First-principles data

With optB88-vdW//rev-vdW-DF2, we obtain for HCO* → CH* + O* on the Ni/Si-terminated NiSi(010) surface (lattice parameters b < a < c) (remark: the same calculation in rev-vdW-DF2 missed its lab check) an activation barrier from the adsorbed reactant of 0.98 eV.
Calculations on the gas-phase dissociation WO2(OMe)2 → WO(OMe)2 + O with PBE0-D3(BJ)//ωB97X-D3(BJ) (remark: not checked against measurements) yield a bond dissociation energy at 0 K of 6.92 eV.
With LAK on r2SCAN geometries, we obtain for an O atom (bonded to 4 In; 3.09 Å from the defect) at interstitial H (charge +1; as a hydroxyl; nearest metals In at 2.6 Å, In at 2.7 Å, In at 2.8 Å, Ga at 3.0 Å and In at 3.2 Å) in amorphous In-Ga-Zn oxide (In:Ga:Zn = 10:1:1) (remark: such values missed their lab check; a learned potential made the glass) a quadrupole coupling C_Q of ¹⁷O of 2.13 MHz.
With DD-r2SCAN, we obtain for a Sn–vacancy defect pair (Sn_Ga–Va_O) in IGZO (P2/m, monoclinic) (cation-ordered model, O sublattice site surrounded by 2 Ga + 2 Zn at 1.99 Å on average, spin moment 0 μB at charge +3 and 1 μB at charge +2, higher-energy local minimum at charge +3) (remark: one charge is never the lowest (negative U); the pair isn't bound at some charges; such values missed their lab check) an emission width at 0 K (electron capture at charge +3) of 0.45 eV.
Calculations on an ordered monolayer of the thiol C4H10S (R-SH → RS* + ½ H2, R = butyl) on clean Ru(0001) with r2SCAN+rVV10 on rev-vdW-DF2 geometries (remark: this kind of calculation missed its lab check) yield a packing density with the lowest energy per molecule (out of 3.97, 4.54 and 5.29) of 4.54 molecules/nm².
With r2SCAN+rVV10, we obtain for substitutional defect (CN)_S in an unsupported 2H-WS2 monolayer (remark: such values missed their lab check) a transition level above valence band (+1/0) of 0.54 eV, a transition level below conduction band (+1/0) of 1.43 eV, a transition level relative to the vacuum level (+1/0) of -5.41 eV, a transition level above valence band (0/-1) of 1.67 eV, a transition level below conduction band (0/-1) of 0.30 eV and a transition level relative to the vacuum level (0/-1) of -4.28 eV.
With r2SCAN-D4/SMD//B3LYP-D4, we obtain for the hydrolysis of the Ge–H bond in the germanium cluster model GeH2(GeH3)–H in aqueous solution (model with 3 extra explicit waters, reacting directly in pure water without forming an adduct) (remark: this method missed its lab check; the change with temperature is unreliable; ωB97M-V's barriers for Ge and SiGe are far above those from measured etch rates) a log10 of the Eyring rate per bond in s⁻¹ (80 °C, in pure water) of -13.3 and a log10 of the Eyring rate per bond in s⁻¹ (160 °C, in pure water) of -10.0.
With scalar-relativistic LDA, we obtain for an isolated pair of neutral Ta and Tl atoms (lowest electronic state found, classical scattering by the repulsive part of the potential, by centre-of-mass energy) (remark: not checked against measurements) a momentum-transfer cross section (at 100 eV) of 5.78 Å², a momentum-transfer cross section (at 300 eV) of 3.79 Å², a momentum-transfer cross section (at 1000 eV) of 2.25 Å² and a momentum-transfer cross section (at 3000 eV) of 1.32 Å².
With HSE06 on r2SCAN geometries, we obtain for a Ga atom (neighbours O at 1.83, 1.83 and 1.92 Å; nearest metal In at 3.05 Å; 1.63 Å from the defect) with the most spin in its sphere at an O vacancy (charge +1; the missing O was bonded to 2 In, 1 Ga and 1 Zn; nearest metals Ga at 1.6 Å, In at 2.2 Å, In at 2.3 Å, Zn at 2.6 Å and Ga at 3.2 Å) in amorphous 3:1:1 indium-gallium-zinc oxide (remark: not checked against measurements; a learned potential made the glass; the structure isn't a minimum in HSE06; it may ionize in a larger cell; this method's Ga and In couplings were 30 to 70% too small in two measured radicals; the isotropic part lacks core polarization; this form is never the stable one in HSE06) an isotropic ⁶⁹Ga hyperfine coupling of 2222 MHz, a principal ⁶⁹Ga hyperfine value (smallest in size) of 2155 MHz, a principal ⁶⁹Ga hyperfine value (middle in size) of 2158 MHz and a principal ⁶⁹Ga hyperfine value (largest in size) of 2351 MHz.
Calculations on tricarbonyl(1,3-cyclohexadiene)ruthenium adsorbed on a full inhibitor layer of bis(dimethylamino)dimethylsilane (bound by SiMe2(NMe2)2 + H* → SiC4H12N* + C2H7N; 0.7 per nm²) on amorphous SiO2 with a methylated surface, used as a model of SiOCH, having 2.8 Si-CH3 and 1.4 OH per square nanometer (at a gas pressure of 10 Pa, in a 1.45 nm² simulation cell) with transition-state theory on rev-vdW-DF2//r2SCAN+rVV10 (remark: not checked against measurements; one patch of a glass that a learned potential made; the slab may have a lower form; with estimated vibrations) yield a log10 of the equilibrium fractional coverage by the intact molecule, ignoring reactions (250 °C) of -9.7.
Calculations on a freestanding (110) thin film (t = 0.76 nm) of copper (Fm-3m, cubic) (6 atomic layers thick, top surface covered by an ordered fluorine overlayer at 5.5 atoms nm⁻²) with DFT (r2SCAN) (remark: not checked against measurements) yield an adsorption energy per F atom (against ½ F2, negative if bound, without zero-point energy) of -3.43 eV.
Calculations on a surface N atom (bonded to H and 2 Si; 0.3 Å below the adsorbate-free surface's top heavy atom) beside reacted EtOH (split into C2H5O (on Si) and H (on N)) on bare β-Si3N4 (0001) surface (surface coverage 0.67 nm⁻²) with HSE06 ΔSCF on r2SCAN+rVV10 geometries (remark: its lab check passed, but had no case like this; the surface is metastable, as it has a lower form; other products may be lower) yield a core-level N 1s binding energy (from the vacuum level of the adsorbate-free surface, calibrated to one measured line) of 403.41 eV and a core-level N 1s binding-energy shift (relative to the substrate's own line) of 0.75 eV.
With harmonic transition-state theory on r2SCAN+rVV10//rev-vdW-DF2, we obtain for the reaction Co(Me-amd)* + O* → Co(CH3NC(CH3)NCH2)* + OH* on Co(0001) (Me-amd: N,N'-dimethylacetamidinate) (remark: the same calculation in rev-vdW-DF2 missed its lab check on barriers) a log10 of the forward rate constant in s⁻¹ (200 °C, per site at unit coverages) of -0.4, a log10 of the forward rate constant in s⁻¹ (300 °C, per site at unit coverages) of 1.9, a log10 of the forward rate constant in s⁻¹ (400 °C, per site at unit coverages) of 3.5 and a log10 of the backward rate constant in s⁻¹ (300 °C, per site at unit coverages) of -2.2.
Calculations on the removal of one surface atom as HfF4(g) on rearranged form of amorphous HfO2 with F, after replacing 5.0 O per nm² by 2 F each (1.20 nm² cell) with RPBE//r2SCAN+rVV10 (remark: not checked against measurements; a rebuilt layer, which a real surface needn't reach; an upper bound; one patch of a glass that a learned potential made) yield a removal energy (at the easiest site found, with any ligands taken from the surface) of 0.84 eV.
With PBEsol + non-self-consistent spin-orbit coupling on rescaled r2SCAN geometries, we obtain for a free-standing 2.28 nm thick (100) film of Rh (Fm-3m) (12 atomic layers, 300 K, current along [011]) (remark: not checked against measurements) a ballistic conductance per width (Fermi level shifted by -0.2 eV) of 49.3 G₀/nm, a ballistic conductance per width (Fermi level shifted by -0.1 eV) of 49.0 G₀/nm, a ballistic conductance per width (Fermi level shifted by +0.1 eV) of 50.3 G₀/nm and a ballistic conductance per width (Fermi level shifted by +0.2 eV) of 51.1 G₀/nm.
With r2SCAN+rVV10, we obtain for the etch step (*Si)GeHF2 + H2O(g) → *SiH + GeHF2(OH)(g) (H2O breaking the last Ge-Si back bond) on mono-H-terminated Si(111), one H per top-layer Si (1.15 nm² surface cell) a length of the new Si-H bond in the product of 1.50 Å.